bare molybdenum (110) facet, etch step CHF3(g) → CHF2 (on 3 Mo) + F (on 3 Mo) (CHF3 breaking its C-F bond), 1.12 nm² cell / RPBE//r2SCAN+rVV10 (remark: not checked against measurements) / activation energy from the adsorbed state 1.03 eV / apparent activation barrier relative to the separated reactants 1.26 eV / reverse barrier 2.09 eV / overall energy barrier (largest energy rise from any state to any later state) 1.26 eV